isolated Ni adatom on an h-BN monolayer by rev-vdW-DF2 (remark: the same calculation in r2SCAN+rVV10 missed its lab check on metal adatoms; the program warned about an electronic state) → energy of adsorption from the free atom (negative for stable adsorption) -1.139 eV
elementary step cyclo[C(CH2CO)CHCHCHCH]* → cyclo[C(CH2)CHCHCHCH]* + CO* over Ir(100) by harmonic transition-state theory on r2SCAN+rVV10//rev-vdW-DF2 (remark: the same calculation in rev-vdW-DF2 missed its lab check on barriers) → log10 k_fwd (s⁻¹) at 200 °C 5.6, log10 k_fwd (s⁻¹) at 300 °C 7.1, log10 k_fwd (s⁻¹) at 400 °C 8.2, log10(k_rev/s⁻¹) at 300 °C, per site at unit coverages -4.1
amorphous In-Ga-Zn-O (In:Ga:Zn = 10:1:1), In atom (neighbours O at 2.09, 2.10, 2.14, 2.17 and 2.49 Å; nearest metal Zn at 3.22 Å; 1.8 Å from the defect) at an O vacancy (charge +2; the missing O was bonded to 3 In; nearest metals In at 1.8 Å, In at 2.4 Å, In at 2.5 Å, In at 3.2 Å and In at 3.3 Å) by HSE06 on r2SCAN geometries (remark: such values missed their lab check, which had only other elements; a learned potential made the glass) → ¹¹⁵In NQCC (C_Q) -236 MHz, asymmetry parameter of the nuclear quadrupole interaction 0.37
In-Zn-O in the amorphous phase (In:Zn at. ratio 1:3), O atom (of those within 4 Å) whose 1s level changes most at an O vacancy holding one H (charge -1; with two electrons trapped on metals) by HSE06 ΔSCF on r2SCAN geometries (remark: not checked against measurements; a learned potential made the glass; without the cell's charged background, about 0.2 eV higher per unit of positive charge; most sites may ionize in a larger cell; some sites aren't minima in HSE06; some sites include a lasting rearrangement of the glass; most sites are probably less stable than at charge +1) → site-averaged O 1s CLS (27 sites, site BE minus mean O BE in the defect-free film) -0.56 eV, lowest O 1s core-level shift among 27 sites, relative to the mean O 1s binding energy of the defect-free film -1.73 eV, shift in O 1s core-electron binding energy (ΔCEBE) from the O average of the film without defects, maximum of 27 sites 0.81 eV, mean core-level binding-energy shift ΔEB of O 1s (3 sites bonded to 2 In and 2 Zn, zero at the O average of the defect-free film) -0.42 eV, mean core-level binding-energy shift ΔEB of O 1s (6 sites bonded to 1 In and 2 Zn, zero at the O average of the defect-free film) -1.15 eV, mean core-level binding-energy shift ΔEB of O 1s (3 sites bonded to 1 In and 3 Zn, zero at the O average of the defect-free film) 0.03 eV
In-Zn-O in the amorphous phase (In:Zn at. ratio 1:1), In atom (neighbours O at 2.07, 2.10, 2.11, 2.13 and 2.24 Å; nearest metal In at 3.07 Å), quenched structure 6, no defects by r2SCAN ΔSCF (remark: not checked against measurements; a learned potential made the glass) → XPS chemical shift ΔEb of the In 3d level relative to its mean in the defect-free film -0.23 eV
Ga-Zn-O in the amorphous phase (Ga:Zn at. ratio 2:1), O atom (bonded to 2 Ga and 1 Zn; 3.69 Å from the defect) at interstitial H (charge -1; as H on metal; nearest metals Ga at 1.6 Å, Zn at 1.8 Å, Zn at 3.0 Å, Ga at 3.4 Å and Ga at 3.4 Å) by HSE06 on r2SCAN geometries (remark: such values missed their lab check; a learned potential made the glass; usually not the lowest form at this charge) → NQCC C_Q for ¹⁷O 5.44 MHz
gas-phase reaction Ir(iPr-amd)(CO)2 → Ir(iPr-amd)(CO) + CO, iPr-amd: N,N'-diisopropylacetamidinato by a collision-limit estimate on ωB97M(2)//PBE0-D3(BJ) (remark: not checked against measurements) → maximum possible log10 k∞ at 400 °C, k∞ in s⁻¹ -3.5
(101)-oriented alpha-cristobalite SiO2 with 4.9 Q3 Si-OH surface sites per nm², band of the antisymmetric Si-O stretch of O bonded to C and Si (mixed with the O-C stretch of CH3 bonded to O; 2 modes per cell) at the reacting site after the step O-H* + Si(nPr)(OMe)3 → O-Si(OMe)3* + C3H8, simulation cell of 1.6 nm² by rev-vdW-DF2 (remark: the product may have lower forms) → ⟨d⟩ of the stretching bonds 1.637 Å
free-standing (100) slab of polar orthorhombic (Pca21) Hf0.5Zr0.5O2 with 6 cation layers, P ∥ c, alternating Hf/Zr planes, 2 NH3(ads)/26 Å² on each face by HSE06 on r2SCAN+rVV10 geometries (remark: not checked against measurements; the bare film is only metastable) → reaction energy per NH3 taken up by the bare film (negative if exothermic) -0.680 eV
gas-phase protolysis ScCp2Cl + N2H4 → Sc(NH2NH)Cp2 + HCl by ωB97X-D3(BJ) → length of the reacting Sc–Cl bond in the first reactant 2.37 Å, Mayer's bond order for the reacting scandium-chlorine bond in the first-listed reactant 1.00, Sc Hirshfeld charge (first reactant) 0.44 e, reacting H-N bond distance in reactant 2 1.02 Å, H-N Mayer BO (reacting bond, reactant 2) 0.99
Se-site-doped 2H-WSe2 (P63/mmc) with an atomic ratio Ge/(Se + Ge) of 2.08% (6.7×10²⁰ cm⁻³), layered crystal in bulk form, ordered neutral dopants, lattice vectors from the r2SCAN+rVV10-relaxed undoped crystal by r2SCAN+rVV10 (remark: not checked against measurements) → mean Δa/a0 (free cell) -0.012 %, lattice strain Δc/c₀ at zero stress -0.632 %, relative change in lattice parameter perpendicular to c at zero stress 0.297 %, (Δa/a)/N_dopant -0.18 Å3, calculated band gap change due to dopant-induced lattice strain alone -0.033 eV
HCl* → Cl* + H* on NbSi2(10-12), Si termination, O precoverage 13.7 nm⁻², A = 1.53 nm² by harmonic transition-state theory on r2SCAN+rVV10//rev-vdW-DF2 (remark: the same calculation in rev-vdW-DF2 missed its lab check on clean surfaces' barriers; the surface itself rearranges; the layer rearranges into a lower form than its reference; an adsorbed state may be short-lived; only a state on top of the layer, and a chemisorbed one may have been missed; the layer has a lower arrangement that the search missed; counts from the reactant's rearranged layer; the top may be too high, as its layer is in a higher form than the reactant's; may include a further rebuilding of the surface; a lower path, on which other bonds change too, may exist; no saddle, as the path falls straight to the products) → log10 k_fwd (s⁻¹) at 200 °C 10.4, log10 k_fwd (s⁻¹) at 300 °C 10.5, log10 k_fwd (s⁻¹) at 400 °C 10.6
amorphous In-Ga-Zn-O (In:Ga:Zn = 2:1:1), In atom (neighbours O at 2.05, 2.16, 2.22 and 2.44 Å; nearest metal In at 3.11 Å; 1.83 Å from the defect) with the most spin in its sphere at an O vacancy with one H 2.4 Å away (charge 0; as H on metal; the missing O was bonded to 1 In and 2 Ga; the metals nearest to the vacant site are In at 1.8 Å, In at 2.4 Å, Ga at 2.6 Å, Zn at 3.0 Å and Ga at 3.5 Å) by HSE06 on r2SCAN geometries (remark: a learned potential made the glass; this form is never the stable one in HSE06) → s-orbital spin population in the atom's PAW sphere 0.201 electrons, p-electron spin moment of the atom within its PAW sphere 0.097 electrons, d-orbital spin population in the atom's PAW sphere 0.002 electrons
bare GaAs(110) surface, C atom (bonded to H and 2 O) of intact adsorbed HCOOH, adsorbed at a surface density of 0.74 × 10¹⁴ per cm² by r2SCAN ΔSCF on r2SCAN+rVV10 geometries (remark: not checked against measurements; less sure, as electrons probably drifted into a level that the hole pulls down) → C 1s binding energy shift vs. gaseous HCOOH (reference C bonded to H and 2 O) -2.23 eV, CLS_FS of C 1s with respect to C bonded to H and 2 O in gaseous HCOOH -3.83 eV
F-43m ZnTe containing 2.8×10²⁰ cm⁻³ of Cl_Te defects (1.56% of Te sites), regular array of uncharged dopant atoms, r2SCAN+rVV10-optimized cell of the undoped host, spin-orbit effects omitted by TASK on r2SCAN geometries (remark: not checked against measurements) → shift of the lowest split CBM level upon doping -0.247 eV, spectral weight of the lowest level of the split conduction band edge 53 %, doping-induced shift of the second-lowest level of the split conduction band edge 0.114 eV, spectral weight of the second-lowest level of the split conduction band edge 41 %
wurtzite AlN (space group P63mc), B on Al's site next to a vacancy of Al, charge -1, spin 1, about C1 symmetry, nucleus: B with 4 N at 1.59 to 1.66 Å, part of the defect, 1.59 Å from the atom with the most spin by r2SCAN on HSE06 geometries → e²qQ/h for ¹¹B -0.39 MHz, site spin magnetisation (Voronoi-cell integration) -0.016 electrons
surface-hydroxylated hexagonal La2O3(0001) with a rearranged, OH-bearing structure, after adsorption of 6.7 × 10¹⁴ HF molecules/cm², removal of one surface atom as H2O(g), cell area 1.20 nm² by rev-vdW-DF2//r2SCAN+rVV10 (remark: not checked against measurements; a rebuilt layer, which a real surface needn't reach; an upper bound) → energy cost of removal at the easiest site found, with any ligands abstracted from the surface 0.94 eV
V_S + N near the interface of amorphous HfO2 on single-layer MoS2, within 1L MoS2, 1.5 Å away from interface no. 1 by HISS (remark: one site in one model; not checked against measurements) → passivation energy with atoms taken from or released to N2 molecules, EF at mid-gap of 1L MoS2 (negative exothermic) -0.89 eV, passivation reaction energy (negative if exothermic) from NH3, releasing 3/2 H2 (Fermi level at mid-gap of monolayer MoS2) 0.34 eV
aqueous Si-N scission with OH⁻ as the etching species (SiF3-N(CH3)SiH3 cluster for SiCN), associative pathway, 3 additional explicit waters, etchant concentration 1 mol/L by LC-ωPBE-D3(BJ)/SMD//B3LYP-D4 (remark: this method missed its lab check; ωB97M-V's Si-N barriers are far below those from measured etch rates) → largest free energy barrier at 25 °C measured from the reactants or any preceding minimum 43.1 kJ mol⁻¹, log10 of the Eyring rate constant per bond (s⁻¹) at 25 °C and 1 M etchant 5.2
first intermediate (INT1) of the ScF2(H2O)-OSc(OH)2(H2O) + HF2⁻ reaction in water (Sc–O bond cleavage, cluster model of Sc2O3), 3 further explicit waters, etchant at 1 mol/L, a path on which the metal first binds the new group; at this point: with the bond whole and a new group other than water on the metal by B3LYP-D4/C-PCM → distance between the central Sc and the leaving O 2.123 Å
NO* dissociation to N* and O* on the Si/Ti-terminated Ti5Si3(0001) surface by harmonic transition-state theory on rev-vdW-DF2 (remark: this method missed its lab check on barriers; the program warned about an electronic state; an adsorbed atom has sunk below the surface) → log10(k_rev/s⁻¹) at 300 °C, per site at unit coverages -45.1
amorphous phase of GeS2, one CO molecule, static structure, most stable location in one simulation box, center-to-nearest-atom distance in undisturbed glass: 2.98 Å, shortest contact: C···Ge 2.40 Å by r2SCAN+rVV10 (remark: a learned potential made the glass) → harmonic vibrational frequency of the guest's highest mode with the glass atoms frozen 2120 cm-1, 2nd highest harmonic vibrational wavenumber of the guest in the rigid glass 290 cm-1, 3rd highest harmonic frequency of the guest (host atoms fixed) 230 cm-1, rigid-host harmonic frequency ω of guest mode 4 (in descending order of frequency) 120 cm-1, rigid-host harmonic frequency ω of guest mode 5 (in descending order of frequency) 90 cm-1, rigid-host harmonic frequency ω of guest mode 6 (in descending order of frequency) 80 cm-1
GaN, substitutional Cd impurity at the Ga site (Cd_Ga), charge 0, spin 1/2, about Cs symmetry, nucleus: N with 3 Ga at 1.90 to 1.92 Å and 1 Cd at 2.14 Å, 3.56 Å from the atom with the most spin, mean of 2 alike by r2SCAN on HSE06 geometries (remark: in a test radical the isotropic part was over 25% off the all-electron value) → a_iso(¹⁴N) 3.09 MHz, nitrogen-14 anisotropic hyperfine parameter (A∥ − a)/2 2.97 MHz
germanium dangling bond with two Ge neighbors and one O neighbor, near the interface between Ge(001) and HfO2, 0.4 Å into the Ge from interface 2, the lower (001) face of Ge against HfO2, total charge 0, reaction: among the atoms of Ge• + HF, a step that breaks Ge-O, O-Hf, O-Hf, O-Hf, Hf-O, Hf-O, Hf-O, O-Hf, O-Hf, O-Hf, O-H and Hf-F and forms Ge-F and Ge-H by HISS (remark: one path at one site in one model; the start was held apart, and is no minimum; may include a change elsewhere in the stack; the path dips below its start; not checked against measurements) → initial-state energy on the reaction path, measured from the bare neutral dangling bond and isolated HF -0.67 eV